DFT results

| Compound | Space group | Functional | Result |
|---|---|---|---|
| Cs5As2Br2 | Cmce | r2SCAN+rVV10 | average Bader volume of Cs 40.6 Å3; average Bader volume of As 44.1 Å3; average Bader volume of Br 46.2 Å3 |
| SrMg9Ag2 | I41/amd | DFT (r2SCAN) | average Bader volume of Sr 23.8 Å3; average Bader volume of Mg 15.6 Å3; average Bader volume of Ag 58.6 Å3 |
| Sr3PdSn3Ge2 | P-62m | DFT (r2SCAN) | average Bader volume of Sr 19.5 Å3; average Bader volume of Pd 23.9 Å3; average Bader volume of Sn 29.7 Å3; average Bader volume of Ge 32.0 Å3 |
| Ti2PdPtCu2Al2 | P-4m2 | DFT (r2SCAN) | average Bader volume of Ti 9.7 Å3; average Bader volume of Pd 22.8 Å3; average Bader volume of Pt 26.0 Å3; average Bader volume of Cu 15.1 Å3; average Bader volume of Al 7.8 Å3 |